Formula	Space group	Case	Theory	Remark	Result
(100)-oriented tetragonal TaNb2Si2 surface	P4/mbm	film 10.0 angstroms in thickness	r²SCAN	-	specific surface energy 2.6 J/m2
(100)-oriented tetragonal Cu8Si surface	I4/mmm	film 3.8 angstroms in thickness	HSE12	doubtful: it includes the strain energy of another functional's geometry	specific surface energy 1.5 J/m2
tetragonal La2GaAl7	P4mm	point defect Y_La (next to 12 Al and 4 Ga), 1 out of 8	HSE06	-	electronic density of states near the Fermi level (within about 0.4 eV) 0.376 states/eV per atom
monoclinic CaWO4	C2/c	point defect Co_W, 1 out of 4	GGA-PBEsol	-	total magnetic moment per cell 1 μ_B; largest atomic spin magnetic moment 0.491 μ_B